Calculated properties

r2SCAN gives Ti2Ru3IrAl2 (space group P4/mmm) an electronic density of states near the Fermi level (within about 0.4 eV) of 0.311 states/eV per atom.

r2SCAN predicts that the (001) surface plane of InNaO$_{6}$Si$_{2}$ pyroxene (10.3 Å thick layer) has a computed minimum direct energy gap of 1.819 eV.